Simulation summary

GB diffusion of Cl in fcc Rh, Σ9 (114)[1-10] symmetric tilt boundary; r²SCAN (remark: this method missed its lab check); activation energy including any defect formation (along [1-10]): 1.76 eV; activation energy including any defect formation (along [22-1]): 2.29 eV
Cu diffusion along the Σ7 (0001) twist grain boundary in hcp Ru; PBEsol (remark: the same calculation in r2SCAN missed its lab check); activation energy including any defect formation (along [3-1-20]): 3.69 eV; activation energy including any defect formation (along [-15-40]): 3.69 eV; activation energy in the easiest direction minus the bulk's: -1.33 eV; activation energy in the easiest direction minus the bulk's, plus the segregation energy: -1.91 eV